Formula & Space group & Case & Theory & Remark & Result \\
\hline
MgHgI₂(11-20) slab & R-3m & 8.2 Å film & SevenNet-l3i5 (machine-learned potential) & doubtful: the cells may differ in a second way, such as a distortion that only some of them made, so their differences needn't come from the stated change & surface energy 0.04 J/m2 \\
BeCu2Cl4 & I-42m & neutral Be-on-Cu antisite, 35-atom cell, from the pure elements & r²SCAN+D4 & doubtful: it includes the strain energy of another functional's geometry & formation energy 1.22 eV \\
Fe₅Co₃Pt₈ & Pm & neutral cobalt-on-iron antisite defect (Co(Fe)) (site 4 of 5), 32-atom cell, from the pure elements & DFT (LDA) & doubtful: it includes the strain energy of another functional's geometry & formation energy 0.33 eV \\
Mg3Rh2Zn4 & C2/m & (001) surface, 7.7 Å film & optB88-vdW & doubtful: it includes the strain energy of another functional's geometry & surface energy 1.16 J/m2 \\